{"formula": "AgInMgSe3", "sg": "Cm", "xc": "GGA-PBEsol", "lowest optical phonon frequency at Γ (imaginary shown as negative) [cm^-1]": 29.88}
{"formula": "Ge3LaPt", "sg": "I4mm", "case": "(100) face, 6.7 Å film", "xc": "HSE", "electronic density of states near the Fermi level (within about 0.2 eV) [states/eV per atom]": 0.400}
{"formula": "V9Ir", "sg": "C2/m", "xc": "BEEF-vdW", "remark": "doubtful: it includes the strain energy of another functional's geometry", "formation energy from the elements [eV/atom]": -0.21}
{"formula": "HfMgN8Sc6", "sg": "C2/m", "case": "neutral missing Sc atom (site 1 of 3), 48-atom cell, from the pure elements", "xc": "r²SCAN+D3(BJ)-ATM", "E_form [eV]": 10.07}
{"formula": "Al2GdSi2", "sg": "P-3m1", "xc": "r²SCAN", "net magnetization [μ_B/atom]": 1.43}
{"formula": "Ca6SnZn5", "sg": "Immm", "case": "neutral missing Zn atom (site 2 of 3), 24-atom cell", "xc": "HISS", "electronic density of states near the Fermi level (within about 0.4 eV) [states/eV per atom]": 0.423}
{"formula": "Ru2NiAgAl6", "sg": "Amm2", "case": "neutral Ru vacancy (next to 1 Ag, 9 Al and 4 Ru), 30-atom cell", "xc": "r²SCAN", "electronic density of states near the Fermi level (within about 0.4 eV) [states/eV per atom]": 0.247}
{"formula": "As8Hf3Y5", "sg": "R-3m", "case": "Sb atom occupying an As lattice site (next to 3 Hf and 3 Y), 1 in 16", "xc": "TM", "remark": "doubtful: it includes the strain energy of another functional's geometry", "substitutional energy [eV]": 1.13}
{"formula": "CdMgTe2", "sg": "P1", "case": "Ga atom occupying a Cd lattice site (site 1 of 2), 1 in 8", "xc": "r²SCAN", "remark": "doubtful: the moment doesn't fit the electron count, so bands are partly filled on this k-mesh", "net spin magnetisation per cell [Bohr magnetons]": 0.836, "highest spin magnetic moment among all atomic sites [Bohr magnetons]": 0.206}
{"formula": "TlSe-type GaInTe2", "case": "Sn atom occupying an In lattice site, 1 in 8", "xc": "LAK", "remark": "doubtful: it includes the strain energy of another functional's geometry", "substitutional energy [eV]": 1.37}
{"formula": "NiPdSnTi", "sg": "F-43m", "case": "(110) face, 11.0 Å film", "xc": "WC", "remark": "doubtful: it includes the strain energy of another functional's geometry", "E_surf [J m-2]": 1.59}
{"formula": "CdSTe2Zn2", "sg": "I-4m2", "xc": "GGA-PBEsol", "computed Eg (direct) [eV]": 0.766}